trigonal Ge2Si3C3Sn2 [P3m1, #156], +1.5% equibiaxial strain in (0001) | rev-vdW-DF2 | (0001) out-of-plane strain -0.461 %
rhombohedral Cd5ZnS6 [R3, #146], -3% equibiaxial strain in (0001) | DFT (PBEsol) | (0001) out-of-plane strain 2.693 %
trigonal WMo3S4Se4 [P3m1, #156], +2% equibiaxial strain in (0001) | r²SCAN+D3(BJ) | (0001) out-of-plane strain -0.790 %
trigonal MgCd2O3 [P-3m1, #164], +1% equibiaxial strain in (0001) | DFT (PBE) | (0001) out-of-plane strain -0.776 %